[DFT (LDA)] TaMoRu3Pt3 (P-6m2, No. 187), Co_Pt defect, 1 out of 9 (remark: doubtful: it includes the strain energy of another functional's geometry): ΔE_sub = 0.5 eV
[PET-OMat-S (machine-learned potential)] stannite-type Cu2ZnSnSe4, Pd_Sn defect, 1 out of 4: ΔE_sub = 1.3 eV
[PET-MAD-S 1.6+D3(BJ) (machine-learned potential)] AuGa5Te8 (C2), I substituting for Te (site 2 of 4), 1 in 16: ΔE_sub = -0.1 eV
[r2SCAN+D3(BJ)] AcCd2BiO6 (R3, No. 146), Ga_Cd defect (site 2 of 2), 1 out of 6: ΔE_sub = -1.9 eV
[TM] A15 Ta3Sn, Ge_Sn defect, 1 out of 8 (remark: doubtful: it includes the strain energy of another functional's geometry): ΔE_sub = -0.3 eV
[optB86b-vdW] Hf2RuSi2 (C2/m, No. 12), Co_Ru defect, 1 out of 6 (remark: doubtful: it includes the strain energy of another functional's geometry): ΔE_sub = 0.1 eV
[MACE-MPA-0 (machine-learned potential)] YbB2 (P6/mmm), C substituting for B, 1 in 36 (remark: doubtful: it relaxed to a cell whose proportions differ from the given one's by over 8%): ΔE_sub = -0.1 eV
[DFT-r2SCAN] LaCuO3 (R-3c, No. 167), Zr_Cu defect, 1 out of 8 (remark: doubtful: a missing or small moment may come from starting with too little spin, or none): ΔE_sub = -8.0 eV
[PET-MAD-S 1.6 (machine-learned potential)] Sr3Nb4O12 (Im-3, No. 204), W_Nb defect, 1 out of 8 (remark: doubtful): ΔE_sub = 2.3 eV
[DFT-r2SCAN] AgCu2 (P-3m1, No. 164), Au_Ag defect, 1 out of 9: ΔE_sub = -0.3 eV
[DFT-HSE06] Ti2TaSb (P42/mmc, No. 131), Hf_Ta defect, 1 out of 8: ΔE_sub = 0.0 eV
[DFT (LDA)] Mg2InSbN4 (Pmn21, No. 31), As_Sb defect, 1 out of 4 (remark: doubtful: it includes the strain energy of another functional's geometry): ΔE_sub = -0.6 eV